{"formula": "OH-covered amorphous SiO₂ (4.1 nm⁻²)", "case": "etch step (*O)SiF3 + HF(g) → *OH + SiF4(g) (HF breaking the last Si-O back bond; once the site has reacted with 2 HF), initial Si site coordination: 3 F at 1.57/1.57/1.57 Å + 1 O at 1.59 Å, A_cell = 1.45 nm²", "xc": "r²SCAN+rVV10", "remark": "not checked against measurements; a better way to the gas may need less; one patch of a glass that a learned potential made; one site of one small amorphous model; the surface is metastable, as it has a lower form", "desorption energy of the gaseous reaction product [eV]": 0.42}
{"formula": "otherwise clean Si(001)-(2×1) surface", "case": "reaction GeH2* → Ge* + H2(g) (elimination from an adsorbed fragment; the group's H leaves with one of its own H atoms) bridging neighbouring atoms of two dimers in one row (Si and Si), 2.36 nm² slab cell", "xc": "r²SCAN+rVV10", "remark": "not checked against measurements; a state with two lone dangling bonds may have a lower, spin-polarized form; includes a rearrangement after desorption", "energy cost of desorbing the gaseous product from the surface [eV]": -0.64}